We ran MACE-MPA-0 (machine-learned potential) on LaGa6 in Pm-3m and found that its mean atomic volume is 29.5 Å3/atom.

When TiCoNi2Al4 in Pm is calculated with DFT-PBEsol, the mean atomic volume is 13.9 Å3/atom.